Computed values

BeTlCl3(110) surface (space group C2/m), 13.6 Å film
functional: PBEsol
IP: 6.83 eV

ordered AlP0.4As0.4Sb0.2(11-20) surface (space group R3m), 6.0 Å film
functional: r2SCAN
IP: 5.33 eV

Ga2SiS(110) surface (space group I-42d), 5.9 Å film
functional: HISS
IP: 5.63 eV

AgCd2AlSe4(100) surface (space group I-42m), 12.0 Å film
functional: PBEsol
IP: 5.93 eV